DFT results

the gas-phase dissociation Cu(hfac)⁻ → Cu⁻ + hfac, hfac: hexafluoroacetylacetonato
functional: ωB97M-V//ωB97X-D3(BJ)
remark: not checked against measurements
0 K dissociation energy: 4.18 eV